| Compound | Space group | Method | E_f [eV atom⁻¹] |
|---|---|---|---|
| Pd8P2S | C2/m | r2SCAN | -0.37 |
| La8AgGa2 | C2/m | r2SCAN | -0.30 |
| Ce4Tm11S22 | C2/m | r2SCAN | -2.44 |
| Np2H2SeS | P-3m1 | r2SCAN | -1.53 |
| CoTi3Sn2(PO4)6 | P1 | r2SCAN+U | -2.56 |
| LaAg10Al2 | Fmmm | r2SCAN | -0.13 |
| CrSnS3 | P21/m | r2SCAN+rVV10 | -0.71 |
| BaPdAgGe2 | I-4m2 | r2SCAN | -0.49 |
| Fe3Ni4Pd | Pmma | r2SCAN | -0.07 |
| TiV2Cu | P4mm | r2SCAN | -0.01 |
| TmB2C2 | P4/mbm | r2SCAN | -0.55 |
| ZnCoSnF6 | P312 | r2SCAN+U | -2.41 |
| YCu2Sn2 | C2/m | r2SCAN | -0.39 |
| Ru2FeGa | P4/mmm | r2SCAN | -0.19 |
| RbTaH2Cl8 | P-1 | r2SCAN+rVV10 | -1.45 |
| Ca7TaSi2N9 | P21/m | r2SCAN | -1.42 |
| Sr2Sb | I4/mmm | r2SCAN+rVV10 | -1.06 |
| Mg3Cu8Ag | P3m1 | r2SCAN | -0.09 |
| C24H20Br2N2O4 | P-1 | r2SCAN+rVV10 | -0.07 |
| Na2Cu(SO4)2·2H2O | P21/c | r2SCAN+U | -1.55 |
| Ti4PdSi | P4/mcc | r2SCAN | -0.49 |
| Pd2Te3 | R-3m | r2SCAN+rVV10 | -0.34 |
| CsCoAmS3 | Cmcm | r2SCAN+rVV10 | -1.44 |
| Zr3Se4 | C2/m | r2SCAN | -1.52 |
| Pd5AuAs | P4/mmm | r2SCAN | -0.26 |
| La2Ru2Zn | C2/c | r2SCAN | -0.28 |
| C10H18O2 | C2 | r2SCAN+rVV10 | -0.25 |
| InV(BF4)F2 | P1 | r2SCAN+U+rVV10 | -2.67 |
| AlTi4N2S | P-6m2 | r2SCAN | -1.50 |
| TiMo3Fe8 | P3m1 | r2SCAN | 0.07 |
| NiS6F2 | C2/m | r2SCAN+rVV10 | -0.55 |
| Y4PtPS2 | P2/m | r2SCAN | -1.90 |